Calculated properties

skutterudite NiP$_{3}$, r2SCAN lattice parameters and atomic positions / LAK / mean Fermi velocity v$_{F}$ 3.04 ×10⁵ m/s